{"formula": "RbCsS", "sg": "R-3m", "xc": "r2SCAN", "mean electron effective mass [m_e]": 0.36}
{"formula": "PtSiP2", "sg": "P-4m2", "case": "on the lattice of NiSiP2", "xc": "r2SCAN-L", "density of states within about 0.2 eV of the Fermi level [states/eV per atom]": 0.280, "mean Fermi velocity [10⁵ m/s]": 5.899}
{"formula": "AlNi", "sg": "Pmmn", "xc": "HSE06", "density of states within about 0.2 eV of the Fermi level [states/eV per atom]": 0.374, "mean Fermi velocity [10⁵ m/s]": 6.915}
{"formula": "In5N2PAs2", "sg": "Imm2", "xc": "PBEsol", "transverse speed of sound in a polycrystal [km/s]": 2.329, "elastic Debye temperature [K]": 278.2}
{"formula": "ZnHg2Cd2S5", "sg": "I-4m2", "case": "-1.5% biaxial strain in the (001) plane, other dimensions held", "xc": "Stillinger-Weber (force field)", "lowest optical phonon at the zone centre (negative if imaginary) [cm⁻¹]": 47.68}
{"formula": "GaSH", "sg": "P-6m2", "xc": "HSE06", "density of states within about 0.2 eV of the Fermi level [states/eV per atom]": 0.181, "mean Fermi velocity [10⁵ m/s]": 9.948}
{"formula": "Nowotny–Juza ZnLiAs", "case": "at 3 GPa", "xc": "PET-OMat-S (machine-learned potential)", "volume [Å³/atom]": 17}
{"formula": "Al4Cu3Rh", "sg": "P4/mmm", "xc": "MACE-MPA-0 (machine-learned potential)", "formation energy [eV/atom]": -0.4}